Simulation summary

Cs2KI3 (space group P-3m1), (11-20) surface, 7.9 Å film | HSE06 | average distance from each atom to its closest neighbor: 3.671 Å | slab thickness between the outermost nuclei: 5.553 Å | smallest interatomic separation: 3.497 Å
NiSe2 (space group P-3m1), sheet, 5 layers | r2SCAN+D3(BJ) | average distance from each atom to its closest neighbor: 2.377 Å | thickness d from the bottommost to the topmost atom: 22.39 Å | mean interlayer distance: 4.981 Å
RbMgBi (space group P4/nmm), (100) surface, 9.9 Å film | HSE06 | average distance from each atom to its closest neighbor: 3.163 Å | slab thickness between the outermost nuclei: 7.828 Å | smallest interatomic separation: 2.850 Å
Zr2Co2Sn (space group Cmmm), (110) facet, slab thickness = 14.9 Å | r²SCAN | average distance from each atom to its closest neighbor: 2.552 Å | slab thickness between the outermost nuclei: 13.63 Å | smallest interatomic separation: 2.472 Å
ordered Zr0.5Ti0.5Fe (space group P4/mmm), (110) facet, slab thickness = 8.5 Å | r²SCAN | average distance from each atom to its closest neighbor: 2.488 Å | slab thickness between the outermost nuclei: 6.864 Å | smallest interatomic separation: 2.417 Å
body-centered cubic vanadium, (111) facet, slab thickness = 3.4 Å | r²SCAN | average distance from each atom to its closest neighbor: 2.259 Å | slab thickness between the outermost nuclei: 2.081 Å | smallest interatomic separation: 2.081 Å
La3NOS2 (space group C2/m), (110) facet, slab thickness = 7.8 Å | HSE06 | average distance from each atom to its closest neighbor: 2.382 Å | slab thickness between the outermost nuclei: 6.667 Å | smallest interatomic separation: 2.110 Å
plutonium oxyfluoride (space group P4/nmm), (100) facet, slab thickness = 7.8 Å | PBEsol | average distance from each atom to its closest neighbor: 2.272 Å | slab thickness between the outermost nuclei: 5.783 Å | smallest interatomic separation: 2.186 Å
Ca5RhPd4 (space group P4/mmm), (110) facet, slab thickness = 9.9 Å | r²SCAN | average distance from each atom to its closest neighbor: 2.889 Å | slab thickness between the outermost nuclei: 7.808 Å | smallest interatomic separation: 2.783 Å
AuSnAs, thin film exposing the (11-20) face, thickness: approx. 8 Å, indexing: ordered cell, substitution: Ag for outermost Au | PBEsol | average distance from each atom to its closest neighbor: 2.656 Å | thickness d from the bottommost to the topmost atom: 5.745 Å | distance from a substituent to the closest unsubstituted atom of the slab: 2.630 Å
PdZn8 (space group I4/mmm), (110) facet, slab thickness = 11.5 Å | r²SCAN | average distance from each atom to its closest neighbor: 2.643 Å | slab thickness between the outermost nuclei: 9.659 Å | smallest interatomic separation: 2.603 Å
ordered Hf0.25Zr0.5Ti0.25N (space group P4mm), (110) facet, slab thickness = 4.5 Å | r²SCAN | average distance from each atom to its closest neighbor: 2.152 Å | slab thickness between the outermost nuclei: 2.426 Å | smallest interatomic separation: 2.089 Å
CdGe2O5 (space group P-1), (100) surface, 9.7 Å film | HSE06 | average distance from each atom to its closest neighbor: 1.791 Å | slab thickness between the outermost nuclei: 9.393 Å | smallest interatomic separation: 1.693 Å
LaNi2Ga, thin film exposing the (10-10) face, thickness: approx. 11 Å, indexing: ordered cell, substitution: Y for outermost La | PBEsol | average distance from each atom to its closest neighbor: 2.485 Å | thickness d from the bottommost to the topmost atom: 9.205 Å | distance from a substituent to the closest unsubstituted atom of the slab: 2.736 Å
PdGaF6 (space group P-1), (010) facet, slab thickness = 3.7 Å | r²SCAN | average distance from each atom to its closest neighbor: 1.861 Å | slab thickness between the outermost nuclei: 3.092 Å | smallest interatomic separation: 1.760 Å
silicon disulfide, thin film exposing the (010) face, ≈12 Å thick, S → O substitution at the outermost S sites | PBEsol | average distance from each atom to its closest neighbor: 1.994 Å | thickness d from the bottommost to the topmost atom: 9.301 Å | distance from a substituent to the closest unsubstituted atom of the slab: 1.530 Å
Ca2Mg3Y (space group P4/mmm), (110) facet, slab thickness = 10.8 Å | r²SCAN | average distance from each atom to its closest neighbor: 3.283 Å | slab thickness between the outermost nuclei: 8.515 Å | smallest interatomic separation: 3.155 Å
Sc3RhCo2Ge3 (space group Amm2), (010) facet, slab thickness = 5.5 Å | r²SCAN | average distance from each atom to its closest neighbor: 2.527 Å | slab thickness between the outermost nuclei: 4.446 Å | smallest interatomic separation: 2.421 Å
BaRuIrAs2, thin film exposing the (100) face, ≈8 Å thick, Ru → Rh substitution at the outermost Ru sites | PBEsol | average distance from each atom to its closest neighbor: 2.587 Å | thickness d from the bottommost to the topmost atom: 6.754 Å | distance from a substituent to the closest unsubstituted atom of the slab: 2.363 Å
Ni3GeSe4 (space group I-42m), (100) facet, slab thickness = 5.4 Å | r²SCAN | average distance from each atom to its closest neighbor: 2.288 Å | slab thickness between the outermost nuclei: 5.628 Å | smallest interatomic separation: 2.237 Å
TiCrC (space group R3m), (11-20) facet, slab thickness = 10.3 Å | r²SCAN | average distance from each atom to its closest neighbor: 1.962 Å | slab thickness between the outermost nuclei: 9.028 Å | smallest interatomic separation: 1.854 Å
Hf2NiGeSi, thin film exposing the (010) face, thickness: approx. 8 Å, indexing: ordered cell, substitution: V for outermost Ge | PBEsol | average distance from each atom to its closest neighbor: 2.383 Å | thickness d from the bottommost to the topmost atom: 6.309 Å | distance from a substituent to the closest unsubstituted atom of the slab: 2.554 Å
Heusler ErCu2In, (110) facet, slab thickness = 4.6 Å | PBEsol | average distance from each atom to its closest neighbor: 2.684 Å | slab thickness between the outermost nuclei: 3.060 Å | smallest interatomic separation: 2.637 Å
LaAuO3 (space group P2_1/m), (100) facet, slab thickness = 3.8 Å | HSE06 | average distance from each atom to its closest neighbor: 2.036 Å | slab thickness between the outermost nuclei: 2.163 Å | smallest interatomic separation: 1.967 Å